Simulation summary

With r2SCAN+rVV10, we obtain for Cd3ZnS4 [P-43m] a BTE-calculated LTC along the a axis at 300 K using r2SCAN of 9.38 W/m·K, a κ_ph(300 K) parallel to b from the Peierls–Boltzmann equation at the r²SCAN level of 9.38 W/m·K, a lattice thermal conductivity κ_L in the c direction at 300 K from the phonon BTE with the r2SCAN functional of 9.38 W/m·K, a Λ_50 at 300 K (phonon BTE, r2SCAN) of 110.8 nm, a κ_L (avg., isotopically pure, 300 K, r2SCAN-BTE) of 9.81 W/m·K and a r2SCAN+rVV10 four-phonon scattering fraction for heat-carrying modes at 300 K of 29.6 %. With DD-RSH-CAM with spin-orbit coupling, we obtain for Mg2CdTe3 [Cc] a calculated DD-RSH-CAM E_g(min. direct) − E_g(fundamental) of 0.00 eV. Calculations on PtNiF₆ [#148] with Boltzmann equation in r2SCAN yield an off-diagonal fraction κ_OD/κ_L at 300 K (BTE, r2SCAN) of 2.46 % and a r2SCAN Boltzmann-equation mean phonon linewidth relative to frequency at 300 K of 2.16 %. Calculations on Sr2Rh7P6 [P-421m] with r²SCAN yield an enthalpy of formation of -1.00 eV per atom.